Calculated properties

When W on Hf's site next to a vacancy of Hf in monoclinic HfO2 (space group P21/c) (net spin 1 μB at charge +1 and 0 μB at charge 0, in a metastable form at charge 0) is calculated with r²SCAN (remark: one charge is never the lowest (negative U)), the mass-weighted displacement ΔQ between the charge states (+1/0) is 4.27 amu^½ Å and the largest displacement of an atom between the charge states (+1/0) is 0.37 Å.
We ran HSE06 on r²SCAN+rVV10 geometries on two-layer CdCl2 with antiparallel alignment and atomic planes ordered AbC AcB from bottom to top (sites lettered from the bottom, anions in capitals) (remark: not checked against measurements) and found that its mean electrostatic potential at the upper layer's atoms minus the lower's is -13.4 mV.
We ran G0W0@ωB97X-D3(BJ)//ωB97X-D3(BJ) on gaseous Ta(NtBu)Br2 (name: dibromo(tert-butylimido)tantalum) (remark: not checked against measurements) and found that its binding energy of occupied level 19 (counted from the highest, with levels of like energy grouped) is 26.8 eV.
We ran rev-vdW-DF2 on subsurface interstitial C under the Si-terminated C49-TiSi2(021) surface (axes a < c < b, 1.2 C atoms/nm², most stable site 2.37 to 4.73 Å deep) (remark: the real surface would probably be partly covered by its own adatoms) and found that its vibrational frequency of C in the fixed host (lowest of three modes) is 631 cm⁻¹, its vibrational frequency of C in the fixed host (middle of three modes) is 671 cm⁻¹ and its vibrational frequency of C in the fixed host (highest of three modes) is 738 cm⁻¹.